Simulation summary

- clean Si$_{0.5}$Ge$_{0.5}$(100)-p(2×2) surface with buckled dimers, recoil ejection of Ge from the surface, kick along the outward normal to the Ge atom, which has 1 Ge-Ge and 2 Ge-Si bonds to the surface and lies 0.01 Å below the highest atom, 1.22 nm² cell at 0 K: DFT-r2SCAN (remark: not checked against measurements) single-point removal energy of neutral Ge with no geometry optimization 5.65 eV